| Compound | System | Functional | Remark | Result |
|---|---|---|---|---|
| perovskite SrTiO3:Cd (1 Cd_Sr per 8 f.u.) | SG C2, stress = 0 | r²SCAN+rVV10 | not checked against measurements | calculated energy band gap 2.52 eV |
| short-circuited W(110)/Hf0.5Zr0.5O2(001)/W(110) capacitor with a polar Pca2_1 film | 8 cation planes thick, ordered alloy, bcc W strained to fit the film, abrupt single-domain model, polarization counted from cubic fluorite, with 1/2 O added and 1/2 H added for each outermost cation at its top interface, polarized away from the top interface, planes counted from the interface that the polarization points away from | r²SCAN+rVV10 | not checked against measurements | average cation charge from Bader analysis in cation layer 7 2.66 e; average cation charge from Bader analysis in cation layer 8 2.29 e |
| Al2O3 (amorphous, 7.2 surface OH per nm²) | surface Al atom (bonded to 5 O, and to O of the adsorbate; 1.9 Å below the adsorbate-free surface's top heavy atom) beside intact adsorbed tBuOH, coverage = 0.90/nm2 | r²SCAN+rVV10 | one small patch, and a learned potential made the glass; the surface is metastable, as it has a lower form | minimum bond distance r_min(Al–O) 1.83 angstrom; maximum Al–O bond length 2.10 angstrom; interatomic distance of the Al-O bond (substrate to adsorbate) 1.99 angstrom |
| gas-phase reaction [Sc(NHMe)3]2 → 2 Sc(NHMe)3 | - | a collision-limit estimate on PBE0-D3(BJ) | not checked against measurements | upper bound on log10(k∞/s⁻¹) at 200 °C -7.6; upper bound on log10(k∞/s⁻¹) at 300 °C -2.7; upper bound on log10(k∞/s⁻¹) at 400 °C 0.6 |
| one Mn atom on free-standing pristine monolayer InSe | - | rev-vdW-DF2 on r²SCAN+rVV10 geometries | not checked against measurements; the top is a crossing of two electronic states; may not be converged; a trap on the path costs more to leave; this method shows no barrier at that structure | permeation barrier across the sheet, referenced to the landing site -0.03 eV |
| the reaction CH2NH* → CH2* + NH* on Si-terminated NbSi2(10-12) | - | RPBE//rev-vdW-DF2 | the surface itself rearranges | activation energy from the adsorbed reactant 1.05 eV; transition-state level on the energy profile, with the gas-phase reactant as zero -0.08 eV |
| gaseous InMeF | name: fluoro(methyl)indium | binary-encounter-Bethe (BEB) theory on Hartree-Fock orbitals with an ωB97M-V threshold | not checked against measurements | total electron ionization cross section at 10 eV 0.229 Å²; total electron ionization cross section at 12 eV 0.540 Å²; total electron ionization cross section at 15 eV 1.09 Å²; total electron ionization cross section at 20 eV 2.61 Å²; total electron ionization cross section at 30 eV 4.80 Å²; total electron ionization cross section at 50 eV 6.99 Å² |
| reaction C2H5* → C2H4* + H* on Si-terminated ZrSi2(021) (axes c < a < b) | - | optB88-vdW//rev-vdW-DF2 | not checked against measurements | reaction energy relative to isolated adsorbed species, without coadsorbate interactions 0.33 eV |